crystal, space group, case, method, E_vac − E_CBM [eV]
tetragonal ordered MgSn0.5Si0.5N2 (100), No. 82, 11.8 Å slab, PBE+D3, 5.11
Ruddlesden-Popper PbBa2O4 (001), -, 6.6 Å slab, HSE06@PBE, 2.06
trigonal AlGa5N6 (10-10), No. 157, 9.6 Å slab, PBE0@PBE, 3.29
PbTe, -, "film, in (010) orientation,, with a thickness of about 8 Å", WC, 4.18